Task: estimate the r2SCAN result for La2Au3Al4Si2 (lanthanum gold aluminum silicide) (space group Cmmm, orthorhombic).
Answer: nearest neighbours (Si–Si) 2.45 Å, nearest neighbours (Au–Si) 2.48 Å, nearest neighbours (Au–Al) 2.59 Å and nearest neighbours (La–Si) 3.22 Å